{"formula": "pristine β-Si3N4(10-10)", "case": "Hf atom (in Cl2Hf; bonded to 2 Cl, and to 3 N of the surface) of reacted HfCl4 (split into Cl2Hf (on N and Si) and 2 × Cl (on Si)), areal coverage of 0.76 per square nanometer", "xc": "HSE06 ΔSCF on r2SCAN+rVV10 geometries", "remark": "its lab check passed, but had no case like this; its calibration, in a metal, may not carry over; other products may be lower; less sure, as electrons probably drifted into a level that the hole pulls down; less sure for a transition metal in a compound", "core-level Hf 4f7/2 binding energy (from the vacuum level of the adsorbate-free surface, calibrated to one measured line) [eV]": 23.00}